Computed values

Q: What does GGA-PBE give for GaInAsSb in R3m (+3.6% biaxial strain in the (0001) plane)?
A: The strain perpendicular to the (0001) plane is -1.914 %.

Q: What does PBE+D3(BJ) give for 2H-WSe2 (-3% biaxial strain in the (0001) plane)?
A: The strain perpendicular to the (0001) plane is 1.211 %.

Q: What does GGA-PBEsol give for TiSrO3 in P63/mmc (+1.2% biaxial strain in the (0001) plane)?
A: The strain perpendicular to the (0001) plane is -0.720 %.

Task: estimate the GGA-PBEsol result for TaSi2C3 in P3m1 (+1% biaxial strain in the (0001) plane).
Answer: strain perpendicular to the (0001) plane -0.465 %

Q: What does GGA-PBEsol give for Co6ZrSiGe5 in P6mm (-3% biaxial strain in the (0001) plane)?
A: The strain perpendicular to the (0001) plane is 1.617 %.

Task: estimate the GGA-PBEsol result for Mg2CdHg3O6 in R3 (+1% biaxial strain in the (0001) plane).
Answer: strain perpendicular to the (0001) plane -1.022 %

Q: What does LDA give for WMo3N4 in P3m1 (+0.8% biaxial strain in the (0001) plane)?
A: The strain perpendicular to the (0001) plane is -0.478 %.

Task: estimate the GGA-PBEsol result for MoCrN2 in P3m1 (-1% biaxial strain in the (0001) plane).
Answer: strain perpendicular to the (0001) plane 0.509 %